Relaxed structures from a DFT study of an O vacancy holding one H in amorphous In-W-Zn oxide (In:W:Zn = 3:1:2)

They can include metastable forms and reference structures, such as a clean host or a free molecule. Learned potentials proposed many of the starting structures, and made any amorphous part.

A periodic cell (HIn30O94W10Zn20, charge +1), relaxed in r2SCAN:
155
Lattice="12.6122 0 0 0 12.6122 0 0 0 12.6122" pbc="T T T"
Zn 12.183 6.257 0.032
Zn 8.404 2.146 0.085
O 9.955 11.86 0.216
O 0.067 12.582 0.288
O 1.036 7.529 0.374
O 8.83 8.946 0.381
O 6.028 10.914 0.432
Zn 4.239 10.032 0.576
O 7.585 3.759 0.736
O 10.319 6.892 0.816
O 2.379 4.407 0.912
O 1.054 10.284 0.893
In 8.168 10.907 0.861
Zn 2.64 6.457 0.957
In 11.579 10.684 1.036
W 1.905 12.366 1.019
Zn 5.868 0.356 1.109
In 8.817 5.463 1.109
In 10.99 0.995 1.248
O 2.156 1.486 1.243
O 5.084 2.237 1.239
O 3.488 11.522 1.604
O 6.746 6.08 1.702
O 3.964 8.669 1.943
O 9.043 1.527 2.025
O 12.316 5.638 2.001
O 11.961 2.617 2.122
Zn 9.695 8.327 2.134
Zn 3.377 2.655 2.228
Zn 0.814 8.606 2.166
In 6.147 3.923 2.304
O 7.264 12.342 2.434
O 11.457 9.168 2.53
O 9.948 4.433 2.625
O 11.205 12.074 2.713
W 11.845 4.23 2.903
O 2.165 6.96 2.854
O 8.703 10.091 2.862
O 1.397 12.121 2.878
O 8.736 6.901 3.107
O 6.595 8.673 3.074
O 4.275 4.105 3.19
O 6.701 2.172 3.466
O 1.079 4.042 3.539
W 8.245 1.184 3.617
O 5.017 6.716 3.621
W 6.975 7.011 3.578
W 3.671 8.03 3.594
In 6.645 10.717 3.709
O 1.921 9.324 3.793
In 3.083 11.205 3.814
O 3.184 1.502 3.923
O 4.967 11.945 3.989
O 6.941 4.995 4.124
In 10.319 10.328 4.123
Zn 8.839 4.445 4.273
In 12.547 12.501 4.277
O 9.22 2.472 4.528
O 9.137 12.371 4.518
In 1.446 5.858 4.582
O 4.29 9.382 4.586
O 11.512 4.621 4.729
In 5.089 1.242 4.786
In 1.776 2.568 4.92
In 4.536 4.764 5.106
O 12.479 1.717 5.157
O 3.168 6.914 5.238
O 11.997 10.766 5.202
O 7.097 0.636 5.293
O 0.124 7.293 5.287
O 9.915 8.489 5.297
O 7.189 7.328 5.4
Zn 10.869 2.79 5.544
In 0.785 9.326 5.595
In 10.811 6.653 5.675
O 6.954 10.556 5.744
O 1.938 11.718 5.654
O 2.358 4.351 5.87
O 9.271 5.345 5.937
O 4.941 2.849 6.021
In 8.24 8.99 6.368
W 8.337 12.306 6.459
O 9.395 10.853 6.621
In 7.405 5.499 6.813
O 5.262 5.572 6.868
O 2.194 1.733 6.953
O 9.368 0.921 7.097
O 4.113 12.261 7.11
O 1.928 8.569 7.217
In 3.709 7.25 7.275
W 2.295 12.565 7.269
O 10.778 2.95 7.395
O 5.028 8.794 7.62
In 5.625 10.738 7.553
O 7.526 3.595 7.697
O 12.202 9.116 7.668
O 11.703 6.415 7.766
O 0.441 12.412 7.776
In 1.954 4.129 7.937
O 1.824 6.226 7.894
O 7.104 12.274 7.854
Zn 12.081 1.62 8.048
In 5.575 3.157 7.955
W 0.518 7.598 8.167
H 2.503 10.893 8.213
Zn 11.327 4.59 8.281
O 7.506 9.445 8.252
Zn 9.06 2.649 8.447
O 7.78 6.434 8.627
Zn 12.141 10.836 8.676
O 0.275 3.432 8.815
O 3.744 3.702 8.821
In 6.338 7.837 9.037
O 2.492 0.468 9.304
O 4.343 6.887 9.326
Zn 8.881 10.185 9.381
O 10.479 11.143 9.498
O 5.497 1.903 9.714
O 10.034 4.161 9.73
O 8.584 1.4 9.846
Zn 3.53 1.947 9.803
O 5.236 11.218 9.752
O 11.617 1.111 9.915
O 0.773 7.874 9.879
In 6.815 0.304 10.007
Zn 8.807 5.603 10.041
In 3.138 11.104 10.051
Zn 4.155 5.162 10.177
O 9.093 8.444 10.261
O 0.878 10.825 10.255
In 0.757 0.29 10.727
O 2.227 5.05 10.7
In 9.895 0.067 10.752
In 11.506 3.088 10.839
O 7.941 11.284 10.837
O 10.998 6.684 11.014
Zn 3.969 7.881 10.954
O 5.804 4.722 11.079
O 6.029 8.314 11.068
Zn 6.316 10.22 11.176
O 0.911 2.265 11.385
O 3.419 2.794 11.548
O 3.201 9.531 11.497
W 9.975 7.998 11.723
In 0.992 9.185 11.655
In 5.595 2.832 11.849
O 8.325 6.339 11.79
W 1.847 3.815 11.919
O 2.572 12.244 11.896
O 11.362 9.229 11.97
O 6.832 1.111 12.109
O 12.611 4.434 12.06
O 10.244 1.969 12.154
In 6.219 6.468 12.256
O 4.139 6.634 12.413

A periodic cell (HIn30O94W10Zn20, charge +1), relaxed in HSE06:
155
Lattice="12.6122 0 0 0 12.6122 0 0 0 12.6122" pbc="T T T"
Zn 12.173 6.263 0.025
Zn 8.392 2.168 0.095
O 9.94 11.845 0.232
O 0.063 12.588 0.312
O 1.025 7.543 0.364
O 8.84 8.965 0.418
O 6.057 10.907 0.431
Zn 4.25 10.031 0.574
O 7.606 3.782 0.768
O 10.315 6.899 0.811
O 2.363 4.413 0.869
Zn 2.643 6.476 0.936
O 1.032 10.294 0.892
In 8.178 10.899 0.944
W 1.896 12.357 1.024
Zn 5.897 0.366 1.093
In 8.796 5.497 1.125
In 11.568 10.687 1.051
O 5.093 2.25 1.224
In 10.978 0.983 1.267
O 2.164 1.458 1.254
O 3.465 11.502 1.602
O 6.725 6.105 1.694
O 3.953 8.663 1.945
O 9.027 1.501 2.037
O 12.294 5.62 2.003
O 11.915 2.633 2.126
Zn 3.396 2.654 2.221
Zn 9.708 8.325 2.156
Zn 0.807 8.608 2.157
In 6.158 3.932 2.296
O 7.243 12.327 2.448
O 11.453 9.18 2.541
O 9.93 4.456 2.62
O 11.21 12.073 2.722
O 2.176 6.955 2.846
W 11.808 4.233 2.91
O 8.704 10.095 2.922
O 1.406 12.115 2.888
O 8.71 6.907 3.093
O 6.588 8.683 3.083
O 4.297 4.12 3.178
O 6.69 2.164 3.457
W 8.239 1.199 3.626
O 1.033 4.053 3.571
O 5.012 6.733 3.625
W 6.959 7.024 3.572
W 3.666 8.03 3.59
In 6.613 10.725 3.728
O 1.918 9.312 3.79
In 3.072 11.185 3.809
O 3.186 1.557 3.924
O 4.937 11.947 4.002
O 6.935 5.01 4.098
In 10.323 10.306 4.163
Zn 8.837 4.475 4.287
In 12.555 12.475 4.276
O 9.195 2.483 4.527
O 9.124 12.402 4.503
In 1.472 5.856 4.564
O 4.283 9.385 4.561
O 11.45 4.591 4.726
In 5.08 1.247 4.754
In 1.756 2.571 4.92
O 12.481 1.693 5.129
In 4.576 4.724 5.097
O 3.143 6.961 5.231
O 12.03 10.732 5.186
O 7.081 0.628 5.278
O 0.112 7.255 5.255
O 9.922 8.466 5.325
O 7.186 7.337 5.378
Zn 10.865 2.753 5.564
In 0.782 9.267 5.574
In 10.814 6.639 5.712
O 6.938 10.561 5.747
O 1.958 11.72 5.658
O 2.397 4.348 5.843
O 4.987 2.83 6.016
O 9.244 5.378 5.954
In 8.228 8.993 6.338
W 8.311 12.3 6.434
O 9.389 10.862 6.541
O 5.271 5.603 6.816
O 2.22 1.697 6.926
In 7.399 5.507 6.853
O 9.325 0.916 7.062
O 4.101 12.228 7.149
O 1.916 8.563 7.208
In 3.727 7.264 7.255
W 2.298 12.546 7.267
O 10.785 2.923 7.418
O 5.043 8.795 7.623
In 5.622 10.735 7.577
O 7.518 3.608 7.725
O 12.204 9.082 7.69
O 11.748 6.391 7.771
O 7.102 12.259 7.841
O 0.456 12.405 7.78
In 5.596 3.096 7.948
In 2.003 4.157 7.905
O 1.854 6.238 7.886
Zn 12.121 1.624 8.082
W 0.537 7.592 8.179
O 7.531 9.422 8.224
H 2.488 10.873 8.232
Zn 11.38 4.554 8.311
Zn 9.069 2.659 8.46
O 7.779 6.433 8.656
Zn 12.155 10.83 8.689
O 0.349 3.411 8.756
O 3.779 3.701 8.791
In 6.351 7.847 9.038
O 2.482 0.463 9.31
O 4.366 6.89 9.303
Zn 8.889 10.189 9.36
O 10.483 11.156 9.484
O 5.491 1.879 9.699
O 8.599 1.392 9.844
Zn 3.52 1.953 9.776
O 10.072 4.164 9.758
O 5.233 11.213 9.758
O 11.623 1.112 9.948
O 0.8 7.873 9.878
In 6.828 0.311 9.996
Zn 8.862 5.639 10.066
In 3.14 11.114 10.055
Zn 4.178 5.166 10.152
O 9.07 8.479 10.313
O 0.873 10.835 10.276
In 0.763 0.296 10.742
O 2.236 5.042 10.673
In 9.886 0.048 10.753
O 7.946 11.307 10.785
In 11.479 3.062 10.891
Zn 3.981 7.895 10.93
O 10.96 6.714 11.007
O 5.788 4.71 11.114
O 6.035 8.319 11.056
Zn 6.349 10.229 11.179
O 0.899 2.273 11.396
O 3.399 2.791 11.527
O 3.196 9.538 11.484
In 0.994 9.201 11.66
In 5.559 2.822 11.839
O 8.313 6.356 11.81
W 9.965 8.02 11.75
W 1.841 3.824 11.888
O 2.557 12.239 11.91
O -0.001 4.448 12.018
O 11.354 9.231 11.985
O 6.824 1.14 12.091
O 10.231 1.946 12.178
In 6.21 6.471 12.251
O 4.142 6.655 12.393

A periodic cell (HIn30O94W10Zn20, charge +1), relaxed in r2SCAN:
155
Lattice="12.6122 0 0 0 12.6122 0 0 0 12.6122" pbc="T T T"
Zn 12.217 6.29 0.094
O 9.981 11.912 0.117
Zn 8.409 2.14 0.155
O 0.124 0.141 0.271
O 1.153 7.522 0.352
O 6.041 10.923 0.38
Zn 4.277 10.028 0.52
O 7.548 3.83 0.69
In 8.194 10.812 0.726
O 10.33 6.928 0.8
O 0.912 10.368 0.815
Zn 2.755 6.394 0.864
O 2.346 4.364 1.011
In 8.953 5.414 0.959
W 1.915 12.378 1.039
Zn 5.942 0.372 1.131
In 11.399 10.553 1.114
In 10.966 0.999 1.185
O 2.315 1.464 1.195
O 5.177 2.303 1.26
O 3.395 11.358 1.614
O 7.137 6.4 1.684
O 4.082 8.455 1.694
O 8.939 1.371 1.985
O 12.329 5.621 2.008
Zn 0.941 8.629 2.032
Zn 3.415 2.939 2.115
O 12.016 2.511 2.177
Zn 10.178 8.101 2.246
O 9.427 9.961 2.205
In 6.291 3.914 2.401
O 9.964 4.314 2.445
O 7.251 12.107 2.52
O 11.784 9.079 2.728
O 11.143 12.114 2.664
O 2.451 6.691 2.8
W 11.871 4.166 2.873
O 1.414 12.201 2.91
O 4.452 4.374 3.149
O 7.145 8.849 3.236
O 6.724 2.099 3.446
O 9.143 6.916 3.448
W 3.817 7.913 3.39
W 8.197 1.03 3.621
O 5.337 6.917 3.551
W 7.318 7.091 3.575
O 2.054 9.072 3.61
O 0.994 4.065 3.68
O 3.192 2.021 3.8
In 2.977 11.068 3.846
In 6.268 10.717 3.867
O 4.739 12.093 3.931
O 7.219 5.048 4.023
In 10.294 10.345 4.073
O 4.479 9.429 4.223
In 12.449 12.577 4.171
Zn 9.073 4.421 4.274
O 9.245 2.283 4.479
O 11.28 4.495 4.625
In 1.494 5.898 4.592
O 9.026 12.146 4.618
In 4.923 1.341 4.743
In 1.747 2.546 5.112
O 11.997 10.829 5.124
O 6.955 0.532 5.198
O 12.462 1.694 5.18
In 4.417 4.737 5.161
O 3.328 6.839 5.163
O 0.072 7.29 5.169
O 9.85 8.715 5.413
In 0.793 9.331 5.416
H 2.033 10.893 5.428
O 7.282 7.317 5.451
Zn 10.831 2.687 5.59
In 10.702 6.802 5.572
O 6.819 10.553 5.858
O 2.955 0.607 5.974
O 2.312 4.371 5.988
O 9.331 5.353 6.039
O 4.952 2.871 6.082
In 8.134 9.019 6.518
W 8.133 12.318 6.518
In 7.394 5.514 6.754
O 5.246 5.516 6.906
O 9.086 1.056 7.029
O 9.158 10.929 7.027
O 1.88 8.541 7.101
In 3.63 7.188 7.272
O 10.725 3.058 7.409
O 0.648 11.995 7.43
W 2.212 0.182 7.54
O 1.452 2.033 7.527
O 5.001 8.696 7.539
O 12.175 9.186 7.53
O 11.598 6.557 7.664
In 5.536 10.651 7.743
O 6.782 12.405 7.816
O 7.451 3.717 7.869
O 1.727 6.267 7.874
O 3.414 11.39 7.865
In 5.469 3.328 8.035
In 1.782 4.203 8.12
W 0.439 7.672 8.092
Zn 12.197 2.128 8.223
Zn 10.937 4.853 8.275
Zn 8.995 2.648 8.406
O 7.377 9.465 8.424
O 7.711 6.484 8.563
Zn 12.162 10.776 8.655
O 3.632 3.812 8.918
In 6.207 7.751 9.013
O 12.581 3.964 9.104
O 2.543 0.587 9.395
O 4.252 6.828 9.354
Zn 8.962 10.223 9.352
O 10.591 11.213 9.538
O 9.741 4.191 9.713
O 8.569 1.398 9.814
O 5.455 1.98 9.781
O 0.683 8.006 9.802
O 9.615 8.415 9.835
O 11.71 1.283 9.944
O 5.269 11.227 9.884
In 6.775 0.353 10.029
Zn 8.081 5.183 9.991
Zn 3.477 2.143 10.053
O 0.981 10.906 10.149
In 3.2 11.133 10.144
Zn 4.194 5.15 10.42
In 9.92 0.139 10.714
In 0.74 0.338 10.826
In 11.316 3.329 10.797
O 7.981 11.328 10.759
O 6.21 4.817 10.89
O 2.055 5.256 10.853
Zn 3.928 7.838 10.981
O 1.407 2.333 11.1
O 11.129 6.56 11.083
O 5.976 8.31 11.056
Zn 6.446 10.171 11.141
W 9.944 7.908 11.492
O 3.152 9.479 11.496
O 3.703 3.329 11.599
O 8.444 6.357 11.64
In 0.911 9.218 11.615
In 5.767 2.965 11.885
O 2.6 12.237 11.904
W 1.794 3.909 11.955
O 11.338 9.126 12.035
O 6.871 1.128 12.129
O 10.226 2.089 12.151
O 12.562 4.243 12.236
O 4.275 6.377 12.269
In 6.385 6.595 12.263
O 8.638 8.936 12.395

A periodic cell (HIn30O94W10Zn20, charge +1), relaxed in HSE06:
155
Lattice="12.6122 0 0 0 12.6122 0 0 0 12.6122" pbc="T T T"
Zn 12.213 6.305 0.092
O 9.97 11.901 0.121
Zn 8.414 2.168 0.18
O 0.138 0.154 0.281
O 1.154 7.536 0.353
O 6.065 10.913 0.371
Zn 4.291 10.015 0.517
O 7.549 3.856 0.72
O 10.322 6.942 0.796
O 0.898 10.382 0.809
In 8.193 10.807 0.776
Zn 2.756 6.403 0.859
O 2.344 4.353 0.985
In 8.926 5.459 0.978
W 1.917 12.356 1.04
Zn 5.965 0.39 1.12
In 11.389 10.552 1.119
In 10.962 0.984 1.182
O 2.344 1.416 1.228
O 5.185 2.319 1.255
O 3.379 11.326 1.609
O 7.123 6.459 1.67
O 4.069 8.445 1.712
O 8.93 1.341 1.997
O 12.316 5.602 1.998
Zn 0.936 8.642 2.029
O 12.001 2.528 2.139
Zn 3.426 2.931 2.127
Zn 10.177 8.113 2.247
O 9.424 9.974 2.24
In 6.301 3.892 2.423
O 9.958 4.329 2.408
O 7.23 12.094 2.517
O 11.779 9.093 2.711
O 11.156 12.116 2.662
O 2.462 6.676 2.807
W 11.84 4.157 2.854
O 1.421 12.17 2.909
O 4.475 4.358 3.171
O 7.123 8.854 3.257
O 6.715 2.074 3.443
O 9.113 6.936 3.427
W 3.816 7.899 3.395
O 5.33 6.916 3.548
W 8.188 1.024 3.627
W 7.307 7.103 3.565
O 2.05 9.049 3.618
O 0.937 4.083 3.712
O 3.175 2.047 3.837
In 2.973 11.042 3.838
In 6.246 10.728 3.87
O 4.713 12.086 3.93
O 7.248 5.063 3.982
In 10.291 10.35 4.087
O 4.468 9.416 4.214
In 12.47 12.537 4.165
Zn 9.108 4.491 4.279
O 9.22 2.254 4.477
O 11.213 4.42 4.596
In 1.492 5.903 4.585
O 8.996 12.133 4.609
In 4.894 1.322 4.752
In 1.708 2.557 5.111
O 12.009 10.797 5.112
O 6.936 0.519 5.186
O 12.461 1.656 5.153
In 4.394 4.7 5.173
O 3.321 6.833 5.163
O 0.061 7.282 5.163
O 7.269 7.312 5.44
O 9.822 8.731 5.418
In 0.81 9.312 5.418
H 2.029 10.883 5.421
Zn 10.825 2.643 5.589
In 10.711 6.87 5.667
O 6.781 10.562 5.854
O 2.977 0.571 5.997
O 2.301 4.369 5.981
O 4.949 2.848 6.082
O 9.343 5.423 6.06
In 8.083 9.031 6.479
W 8.099 12.312 6.508
In 7.398 5.526 6.765
O 5.252 5.509 6.872
O 9.05 1.04 7.008
O 9.124 10.931 7
O 1.889 8.517 7.091
In 3.654 7.177 7.262
O 10.733 3.032 7.41
O 0.666 11.995 7.425
W 2.219 0.178 7.546
O 1.46 2.024 7.505
O 4.994 8.698 7.555
O 12.203 9.162 7.553
O 11.641 6.554 7.694
O 7.449 3.709 7.819
In 5.524 10.648 7.769
O 6.762 12.397 7.807
O 1.752 6.262 7.886
O 3.403 11.384 7.896
In 5.483 3.308 8.017
In 1.799 4.198 8.111
W 0.48 7.668 8.112
Zn 12.209 2.111 8.234
Zn 10.97 4.828 8.283
Zn 8.992 2.655 8.4
O 7.374 9.451 8.393
O 7.682 6.466 8.579
Zn 12.174 10.774 8.669
O 3.648 3.806 8.888
In 6.212 7.76 9.016
O 12.609 3.937 9.099
O 4.274 6.822 9.342
Zn 8.961 10.236 9.314
O 2.541 0.598 9.391
O 10.589 11.233 9.514
O 9.761 4.193 9.726
O 8.588 1.392 9.802
O 5.471 1.986 9.762
O 0.738 8.019 9.805
O 9.594 8.434 9.869
O 5.262 11.236 9.887
In 6.788 0.374 10.019
O 11.726 1.279 9.97
Zn 3.498 2.151 10.043
Zn 8.114 5.213 10.022
O 0.986 10.922 10.166
In 3.2 11.142 10.155
Zn 4.214 5.146 10.411
In 9.908 0.121 10.714
O 7.98 11.352 10.706
In 0.752 0.343 10.844
In 11.312 3.299 10.8
O 2.064 5.254 10.844
O 6.227 4.821 10.923
Zn 3.933 7.84 10.961
O 5.987 8.318 11.046
O 1.439 2.326 11.124
O 11.127 6.608 11.086
Zn 6.465 10.19 11.136
W 9.944 7.933 11.51
O 3.154 9.482 11.483
O 3.718 3.353 11.576
In 0.916 9.231 11.623
O 8.441 6.39 11.659
In 5.766 2.982 11.895
W 1.796 3.916 11.937
O 2.6 12.232 11.913
O 11.345 9.143 12.039
O 6.875 1.165 12.118
O 10.225 2.073 12.159
O 12.571 4.245 12.194
O 4.278 6.4 12.265
In 6.376 6.609 12.258
O 8.662 8.969 12.421

A periodic cell (HIn30O94W10Zn20, net moment 1 μB), relaxed in r2SCAN:
155
Lattice="12.6122 0 0 0 12.6122 0 0 0 12.6122" pbc="T T T"
Zn 8.446 2.123 0.054
Zn 12.21 6.241 0.068
O 9.988 11.844 0.173
O 8.878 8.947 0.347
O 0.086 12.563 0.254
O 1.053 7.518 0.373
O 6.046 10.853 0.453
Zn 4.263 9.983 0.579
O 7.585 3.73 0.685
O 10.323 6.871 0.819
O 2.374 4.409 0.929
O 1.061 10.274 0.885
In 8.199 10.898 0.869
Zn 2.658 6.463 1.012
In 11.578 10.642 1.004
W 1.933 12.334 1.02
In 8.814 5.443 1.11
Zn 5.87 0.359 1.157
In 11 0.978 1.193
O 2.177 1.45 1.25
O 5.066 2.22 1.238
O 3.486 11.488 1.604
O 6.762 6.066 1.678
O 3.856 8.663 1.945
O 9.057 1.491 1.994
O 11.928 2.641 2.041
O 12.274 5.608 2.033
Zn 9.704 8.322 2.12
Zn 3.339 2.7 2.247
Zn 0.825 8.595 2.178
In 6.139 3.921 2.271
O 7.275 12.286 2.424
O 11.477 9.154 2.533
O 9.895 4.4 2.624
O 11.153 12.042 2.641
W 11.8 4.198 2.927
O 2.102 6.998 2.876
O 8.721 10.056 2.861
O 1.388 12.122 2.893
O 6.581 8.667 2.968
O 4.255 4.204 3.089
O 8.757 6.912 3.123
O 6.702 2.145 3.375
W 8.219 1.165 3.579
O 0.99 4.025 3.626
W 6.988 7.029 3.57
W 3.65 8.065 3.63
O 4.988 6.765 3.661
In 6.559 10.688 3.703
O 1.91 9.383 3.878
In 3.066 11.244 3.868
O 4.94 12.032 3.902
O 3.111 1.655 3.966
O 6.921 5.028 4.056
In 10.309 10.31 4.142
In 12.444 12.546 4.168
Zn 8.794 4.443 4.283
O 9.153 2.463 4.516
O 4.354 9.454 4.52
O 9.115 12.356 4.527
In 1.42 5.855 4.595
O 11.376 4.619 4.745
In 4.991 1.288 4.84
O 12.304 1.77 4.945
In 4.526 4.824 5.028
In 1.657 2.547 5.074
O 12.047 10.796 5.148
O 7.042 0.617 5.225
O 3.054 7.049 5.234
O 0.041 7.24 5.284
O 7.191 7.388 5.34
O 9.908 8.501 5.35
Zn 10.747 2.765 5.597
In 0.696 9.241 5.617
H 2.372 11.994 5.555
In 10.704 6.603 5.685
O 6.895 10.56 5.746
O 5.352 3.072 5.8
O 2.421 4.378 5.859
O 9.119 5.316 5.992
In 8.194 9.001 6.379
W 8.237 12.313 6.434
O 9.33 10.888 6.646
O 5.193 5.748 6.746
O 4.084 0.906 6.882
In 7.239 5.275 6.891
O 9.213 0.982 7.064
O 1.484 1.977 7.172
W 2.439 0.036 7.35
In 3.684 7.257 7.273
O 1.889 8.553 7.257
O 10.757 3.004 7.437
O 5.162 8.664 7.524
O 0.778 11.923 7.478
O 12.154 9.061 7.617
In 5.578 10.651 7.661
In 5.464 2.595 7.8
O 11.609 6.444 7.757
O 6.946 12.301 7.806
O 7.356 3.434 7.867
O 1.766 6.189 7.872
O 3.464 11.083 7.884
In 1.92 4.076 7.95
Zn 12.302 1.959 8.063
W 0.48 7.553 8.171
O 7.532 9.43 8.296
Zn 11.159 4.689 8.356
Zn 9.018 2.603 8.473
O 7.716 6.311 8.633
Zn 12.222 10.777 8.623
O 3.769 3.585 8.726
O 0.175 3.754 9.015
In 6.352 7.772 9.022
O 2.471 0.472 9.311
O 4.318 6.855 9.321
Zn 8.956 10.138 9.394
O 10.578 11.09 9.485
O 11.733 1.098 9.768
O 8.591 1.296 9.844
O 5.452 1.755 9.781
O 9.93 4.097 9.791
Zn 3.491 1.949 9.882
O 0.73 7.848 9.88
O 5.357 11.151 9.882
Zn 4.271 5.047 9.987
In 6.835 0.203 10.085
Zn 8.628 5.46 10.086
In 3.238 11.077 10.061
O 9.149 8.367 10.22
O 0.986 10.797 10.182
In 9.98 0.04 10.694
In 0.78 0.26 10.746
O 2.346 5.044 10.707
In 11.56 3.11 10.802
O 8.028 11.205 10.87
O 11.055 6.639 11.039
Zn 3.959 7.792 10.972
O 5.828 4.695 11.07
O 6.047 8.236 11.052
Zn 6.421 10.108 11.236
O 0.967 2.27 11.34
O 3.225 9.483 11.488
O 3.453 2.788 11.599
In 1.025 9.165 11.638
W 10.006 7.946 11.706
O 8.338 6.323 11.797
In 5.627 2.798 11.854
W 1.882 3.835 11.917
O 11.396 9.193 11.944
O 2.595 12.227 11.889
O 6.864 1.07 12.147
O 10.29 1.929 12.069
O 0.045 4.431 12.069
In 6.213 6.434 12.265
O 4.165 6.66 12.501

A periodic cell (HIn30O94W10Zn20, net moment 1 μB), relaxed in HSE06:
155
Lattice="12.6122 0 0 0 12.6122 0 0 0 12.6122" pbc="T T T"
Zn 8.445 2.155 0.046
Zn 12.206 6.242 0.049
O 9.965 11.83 0.191
O 0.085 12.566 0.274
O 1.043 7.531 0.362
O 8.902 8.976 0.393
O 6.088 10.847 0.445
Zn 4.289 9.989 0.578
O 7.602 3.754 0.709
O 10.322 6.882 0.811
O 2.351 4.42 0.902
O 1.043 10.282 0.888
Zn 2.657 6.483 0.986
In 11.568 10.651 1.028
In 8.212 10.887 0.976
W 1.928 12.317 1.028
Zn 5.915 0.384 1.142
In 8.789 5.483 1.125
In 10.986 0.976 1.198
O 5.078 2.232 1.222
O 2.186 1.415 1.272
O 6.726 6.087 1.648
O 3.469 11.469 1.61
O 3.836 8.663 1.941
O 9.034 1.478 2.002
O 12.255 5.592 2.023
O 11.879 2.651 2.071
Zn 9.73 8.324 2.153
Zn 0.812 8.593 2.173
Zn 3.371 2.674 2.257
In 6.145 3.925 2.263
O 7.249 12.274 2.445
O 9.877 4.432 2.617
O 11.481 9.169 2.553
O 11.155 12.057 2.638
W 11.758 4.211 2.93
O 2.098 7.002 2.876
O 6.562 8.693 2.919
O 8.729 10.056 2.941
O 1.391 12.106 2.905
O 4.269 4.202 3.086
O 8.715 6.916 3.073
O 6.68 2.137 3.376
W 6.953 7.057 3.52
W 8.209 1.193 3.585
O 4.974 6.783 3.618
W 3.636 8.069 3.615
O 0.931 4.044 3.664
In 6.516 10.69 3.721
O 1.918 9.371 3.897
In 3.05 11.235 3.88
O 4.909 12.028 3.939
O 3.107 1.675 3.987
O 6.906 5.054 4.017
In 10.301 10.284 4.224
In 12.442 12.522 4.161
Zn 8.779 4.49 4.292
O 9.12 2.492 4.513
O 4.354 9.445 4.495
O 9.102 12.409 4.5
In 1.446 5.855 4.592
O 11.31 4.609 4.739
In 4.969 1.277 4.863
O 12.31 1.731 4.956
In 4.559 4.808 5.016
In 1.638 2.553 5.064
O 12.075 10.77 5.136
O 7.035 0.623 5.231
O 3.079 7.04 5.225
O 0.047 7.21 5.282
O 7.16 7.438 5.265
O 9.907 8.451 5.37
Zn 10.746 2.735 5.59
In 0.7 9.204 5.616
H 2.371 12.013 5.563
In 10.72 6.583 5.726
O 6.876 10.563 5.746
O 5.338 3.057 5.809
O 2.43 4.372 5.845
O 9.083 5.363 6.005
In 8.173 8.99 6.333
W 8.22 12.295 6.398
O 9.34 10.872 6.487
O 5.228 5.752 6.713
O 4.088 0.896 6.898
In 7.247 5.256 6.949
O 9.2 0.931 7.053
O 1.503 1.963 7.151
O 1.904 8.52 7.241
In 3.716 7.253 7.258
W 2.445 0.037 7.37
O 10.762 2.973 7.436
O 5.175 8.668 7.541
O 0.795 11.928 7.482
O 12.189 9.032 7.622
In 5.573 10.648 7.686
In 5.453 2.597 7.801
O 11.651 6.421 7.767
O 6.972 12.253 7.796
O 7.348 3.408 7.865
In 1.934 4.063 7.921
O 1.79 6.177 7.879
O 3.47 11.089 7.911
Zn 12.315 1.931 8.069
W 0.515 7.534 8.175
O 7.572 9.392 8.254
Zn 11.202 4.652 8.365
Zn 9.025 2.593 8.473
Zn 12.245 10.761 8.633
O 3.77 3.59 8.719
O 7.711 6.294 8.676
O 0.213 3.714 9
In 6.374 7.779 9.023
O 2.469 0.467 9.328
O 4.341 6.854 9.302
Zn 8.972 10.132 9.361
O 10.584 11.101 9.454
O 11.742 1.084 9.793
O 8.608 1.293 9.844
O 5.45 1.75 9.765
O 9.966 4.101 9.803
Zn 3.49 1.955 9.874
O 0.764 7.851 9.87
O 5.362 11.16 9.887
Zn 4.261 5.057 9.99
In 6.845 0.221 10.067
Zn 8.704 5.501 10.117
In 3.248 11.09 10.074
O 0.992 10.804 10.201
O 9.122 8.4 10.283
In 9.962 0.009 10.695
O 2.334 5.041 10.707
In 0.782 0.259 10.769
In 11.56 3.076 10.809
O 8.043 11.234 10.79
Zn 3.974 7.817 10.944
O 11.033 6.685 11.033
O 6.058 8.249 11.036
O 5.8 4.687 11.095
Zn 6.472 10.126 11.233
O 0.96 2.266 11.365
O 3.226 9.496 11.48
O 3.433 2.792 11.592
In 1.03 9.181 11.646
W 10.008 7.976 11.739
In 5.599 2.796 11.844
O 8.329 6.344 11.818
W 1.869 3.84 11.905
O 2.585 12.22 11.907
O 0.035 4.431 12.037
O 11.396 9.209 11.96
O 6.862 1.104 12.122
O 10.29 1.913 12.079
In 6.202 6.438 12.244
O 4.162 6.685 12.472
